Simulation summary

[optB88-vdW on rev-vdW-DF2 geometries] bare Ta(110) surface, ordered monolayer of the phosphonic acid C6H7O3P (R-PO(OH)2 → RPO3H* + ½ H2, R = phenyl), 5.21 molecules per nm², 2 per cell (remark: not checked against measurements; noisy by about 0.05 eV): WF of the uncoated surface = 4.99 eV
[optB88-vdW on rev-vdW-DF2 geometries] bare Cu(111) surface, ordered monolayer of the phosphonic acid C12H27O3P (R-PO(OH)2 → RPO3H* + ½ H2, R = dodecyl), 5.21 molecules per nm², 2 per cell (remark: not checked against measurements; noisy by about 0.05 eV): WF of the uncoated surface = 5.09 eV
[optB88-vdW on rev-vdW-DF2 geometries] bare Ru(0001) surface, ordered monolayer of the carboxylic acid C13H10O2 (R-COOH → RCOO* + ½ H2, R = biphenyl-4-yl), 4.54 molecules per nm², 2 per cell (remark: not checked against measurements; noisy by about 0.05 eV): WF of the uncoated surface = 5.32 eV
[rev-vdW-DF2] bare Ag(111) surface, ordered monolayer of the thiol C12H10S (R-SH → RS* + ½ H2, R = biphenyl-4-yl), 4.63 molecules per nm², 2 per cell (remark: not checked against measurements): WF of the uncoated surface = 4.76 eV
[optB88-vdW on rev-vdW-DF2 geometries] clean (100) facet of TiN, ordered monolayer of the amine C12H27N (R-NH2 → RNH2*, R = dodecyl), 3.74 molecules per nm², 1 per cell (remark: not checked against measurements; noisy by about 0.05 eV): WF of the uncoated surface = 3.20 eV
[optB88-vdW on rev-vdW-DF2 geometries] bare Ir(111), ordered monolayer of the thiol C18H38S (R-SH → RS* + ½ H2, R = octadecyl), 4.49 molecules per nm², 2 per cell (remark: not checked against measurements; noisy by about 0.05 eV): WF of the uncoated surface = 5.77 eV
[optB88-vdW on rev-vdW-DF2 geometries] bare W(110) surface, ordered monolayer of the phosphonic acid C10H6F17O3P (R-PO(OH)2 → RPO3H* + ½ H2, R = 1H,1H,2H,2H-perfluorodecyl), 2.83 molecules per nm², 1 per cell (remark: not checked against measurements; noisy by about 0.05 eV): WF of the uncoated surface = 5.08 eV
[BEEF-vdW on rev-vdW-DF2 geometries] bare Au(111) surface, ordered monolayer of the thiol C6HF5S (R-SH → RS* + ½ H2, R = pentafluorophenyl), 3.92 molecules per nm², 2 per cell (remark: not checked against measurements; without the herringbone reconstruction): WF of the uncoated surface = 5.39 eV
[rev-vdW-DF2] bare Mo(110) surface, ordered monolayer of the carboxylic acid C12H24O2 (R-COOH → RCOO* + ½ H2, R = undecyl), 4.09 molecules per nm², 2 per cell (remark: not checked against measurements): WF of the uncoated surface = 4.84 eV
[optB88-vdW on rev-vdW-DF2 geometries] bare Co(0001) surface, ordered monolayer of the alcohol C4H10O (R-OH → RO* + ½ H2, R = butyl), 4.76 molecules per nm², 1 per cell (remark: not checked against measurements; noisy by about 0.05 eV): WF of the uncoated surface = 5.24 eV